Calculated properties

r²SCAN gives Ra2MgF6 [I4/mmm] an average electron effective mass of 0.42 m_0.
r²SCAN predicts that IrRh3 [I4/mmm] has a computed electronic band gap of 0.00 eV.
HSE06 predicts that a neutral Ti vacancy in TiNb4C4 [I4/m] (36-atom cell) has an electronic DOS in a window of about ±0.4 eV centered on the Fermi energy of 0.255 states/eV per atom.
PBEsol gives tetragonal Sr$_2$CuO$_2$BrI [I4mm] a volume per atom of 21.2 A^3/atom.
SevenNet-l3i5 (machine-learned potential) gives tetragonal TaCoNi$_2$ [I-4m2] a volume per atom of 12.4 A^3/atom.
vdW-DF-cx predicts that the D022 NbAl$_3$(100) surface [I4/mmm] (9.6 Å film) has a workfunction of 4.15 eV.
LDA gives cubic Y$_2$AuZn [Fm-3m] (remark: doubtful) an avg. Fermi velocity v$_F$ of 3.987 10⁵ m/s.
AM05 predicts that a neutral V$_{Na}$ center (16-fold site) in hexagonal Na$_6$CoSe$_4$ [P6$_3$mc] (44-atom cell) has a total spin moment m$_s$ of the cell of 13 Bohr magnetons and a largest on-site spin moment of 2.348 Bohr magnetons.
r²SCAN gives hexagonal Ba$_5$InAl$_5$ [P-6m2] a lattice constant a of 6.095 Å and a unit-cell parameter c of 11.32 Å.
evGW@r2SCAN predicts that KTlAu2I4 [I222] (remark: doubtful: the step to a band edge, which was taken from another method's bands, may not hold here) has a computed electronic band gap of 4.31 eV.
HSE06 gives the (110) surface of Au6Ag2Ge [Cmmm] (13.8 Å film) a workfunction of 4.84 eV.
HISS gives the monoclinic Tl$_5$BiTe$_4$(010) surface [C2/m] (9.0 Å film) a conduction band minimum below the vacuum level of 3.49 eV.
PBEsol gives a Mn$_{Be}$ center in orthorhombic BeSiN$_2$ [Pna2$_1$] (1 in 8) a total spin moment m$_s$ of the cell of 5 Bohr magnetons and a largest on-site spin moment of 3.751 Bohr magnetons.
TM predicts that a sheet of TaGaOCl4 [C2] (2 layers) has an IP of 6.89 eV.
PBEsol gives DyPtSb [F-43m] an electronic DOS in a window of about ±0.2 eV centered on the Fermi energy of 2.863 states/eV per atom, an avg. Fermi velocity v$_F$ of 0.476 10⁵ m/s, a spin polarization P close to the Fermi level of -94.82 % and a largest on-site spin moment of 4.805 Bohr magnetons.
HSE06 gives a neutral Ru$_{In}$ center in tetragonal Ru$_2$InSn [P4/mmm] (32-atom cell) an electronic DOS in a window of about ±0.4 eV centered on the Fermi energy of 0.342 states/eV per atom.
LDA predicts that Rb₃RhCl₅F [Cm] (remark: doubtful: it includes the strain energy of another functional's geometry) has an energy relative to the composition-weighted average of Rb$_3$RhCl$_6$ and Rb$_3$RhF$_6$ in their P-3m1 forms of 7.614 meV per atom.
r²SCAN predicts that orthorhombic ordered Mg$_{0.2}$Cd$_{0.4}$Hg$_{0.4}$S [Imm2] has a lattice constant a of 4.148 Å, a unit cell dimension b of 4.149 Å and a unit-cell parameter c of 29.13 Å.
EAM (force field) gives rhombohedral Co$_2$PdNi$_4$ [R-3m] a volume per atom of 11.7 A^3/atom.
PBEsol gives TiRu3Al2 [P4/mmm] (remark: without LO-TO splitting) a maximum zone-center phonon frequency (no LO-TO splitting) of 344 cm^-1.
r²SCAN predicts that the hexagonal VCo$_6$Ge$_6$(10-11) surface [P6/mmm] (3.7 Å film) has a net magnetic moment μ of 0.76 μB per atom.
vdW-DF3-opt2 gives orthorhombic SrMg$_5$In$_6$ [Cmmm] (remark: doubtful: it includes the strain energy of another functional's geometry) an E$_{form}$ of -0.17 eV atom⁻¹.
PET-OMat-S (machine-learned potential) gives trigonal Co$_3$Ni$_2$Cu$_5$ [P3m1] a Hill shear modulus of 66.23 GPa, a Young's modulus E in the Hill approximation of 175.5 GPa, a C11 of 272.8 GPa, a C12 of 135.7 GPa, a C13 of 96.95 GPa and a C33 of 295.8 GPa.
HSE06 gives a Te$_{Sb}$ center (next to 1 In and 5 Sn) in tetragonal InSn$_2$Sb$_3$ [I4/mmm] (1 in 15) an electronic DOS in a window of about ±0.4 eV centered on the Fermi energy of 0.422 states/eV per atom.